Calculated properties

RPBE on r²SCAN geometries predicts that Si substituted at the Ta position in non-crystalline Ta39Al14N47 (mean over sites) (remark: not checked against measurements; a learned potential made the glass; some hops don't start from their lowest state; only 2 sites gave a value; sites were chosen for an easy hop of the host's atom) has a binding energy to a neighbouring Ta vacancy (positive if they attract) of 0.06 eV and an activation energy of the vacancy hop relative to Ta's own (barrier difference less binding) of -0.53 eV. DFT (r2SCAN) predicts that Ge substituted at the Ta position in non-crystalline TaC (mean over sites) (remark: not checked against measurements; a learned potential made the glass; some hops differ from the host atom's; only 2 sites gave a value; sites were chosen for an easy hop of the host's atom) has a binding energy to a neighbouring Ta vacancy (positive if they attract) of 0.28 eV and an activation energy of the vacancy hop relative to Ta's own (barrier difference less binding) of -1.55 eV. DFT (r2SCAN) gives Nb substituted at the Ta position in non-crystalline Ni50Ta50 (mean over sites) (remark: not checked against measurements; a learned potential made the glass; only 1 site gave a value; sites were chosen for an easy hop of the host's atom) a binding energy to a neighbouring Ta vacancy (positive if they attract) of -0.06 eV and a barrier to hop into a neighbouring Ta vacancy of 0.08 eV. PBEsol on r²SCAN geometries gives In substituted at the Ta position in non-crystalline Ta4N (mean over sites) (remark: not checked against measurements; a learned potential made the glass; only 2 sites gave a value; sites were chosen for an easy hop of the host's atom) a binding energy to a neighbouring Ta vacancy (positive if they attract) of 0.13 eV, a barrier to hop into a neighbouring Ta vacancy of 0.75 eV and an activation energy of the vacancy hop relative to Ta's own (barrier difference less binding) of -0.39 eV. RPBE on r²SCAN geometries predicts that B substituted at the Ta position in non-crystalline Ta50C25N25 (mean over sites) (remark: not checked against measurements; a learned potential made the glass; some hops differ from the host atom's; only 1 site gave a value; sites were chosen for an easy hop of the host's atom) has a binding energy to a neighbouring Ta vacancy (positive if they attract) of -0.45 eV and an activation energy of the vacancy hop relative to Ta's own (barrier difference less binding) of 0.59 eV. RPBE on r²SCAN geometries gives B on Ta's site in amorphous Ta4N5 (mean over sites) (remark: not checked against measurements; a learned potential made the glass; some hops differ from the host atom's; only 1 site gave a value; sites were chosen for an easy hop of the host's atom) a binding energy to a neighbouring Ta vacancy (positive if they attract) of 0.16 eV and an activation energy of the vacancy hop relative to Ta's own (barrier difference less binding) of -0.28 eV. PBEsol on r²SCAN geometries predicts that Sb on Ta's site in amorphous Ta4N5 (mean over sites) (remark: not checked against measurements; a learned potential made the glass; some hops differ from the host atom's; some hops don't start from their lowest state; sites were chosen for an easy hop of the host's atom) has a binding energy to a neighbouring Ta vacancy (positive if they attract) of 0.07 eV. PBEsol on r²SCAN geometries predicts that Au substituted at the Ta position in non-crystalline Ta40W35Si25 (mean over sites) (remark: not checked against measurements; a learned potential made the glass; only 1 site gave a value; sites were chosen for an easy hop of the host's atom) has a binding energy to a neighbouring Ta vacancy (positive if they attract) of 0.17 eV, a barrier to hop into a neighbouring Ta vacancy of 0.48 eV and an activation energy of the vacancy hop relative to Ta's own (barrier difference less binding) of -0.10 eV. DFT (r2SCAN) predicts that In substituted at the Ta position in non-crystalline Ta50Si20N30 (mean over sites) (remark: not checked against measurements; a learned potential made the glass; sites were chosen for an easy hop of the host's atom) has a binding energy to a neighbouring Ta vacancy (positive if they attract) of 0.57 eV. PBEsol on r²SCAN geometries gives Re substituted at the Ta position in non-crystalline Ta50Si20N30 (mean over sites) (remark: not checked against measurements; a learned potential made the glass; only 2 sites gave a value; sites were chosen for an easy hop of the host's atom) a binding energy to a neighbouring Ta vacancy (positive if they attract) of -0.19 eV and an activation energy of the vacancy hop relative to Ta's own (barrier difference less binding) of -0.19 eV. RPBE on r²SCAN geometries gives Mg substituted at the Ta position in non-crystalline TaB2 (mean over sites) (remark: not checked against measurements; a learned potential made the glass; sites were chosen for an easy hop of the host's atom) a binding energy to a neighbouring Ta vacancy (positive if they attract) of 0.08 eV, a barrier to hop into a neighbouring Ta vacancy of 0.75 eV and an activation energy of the vacancy hop relative to Ta's own (barrier difference less binding) of -1.43 eV.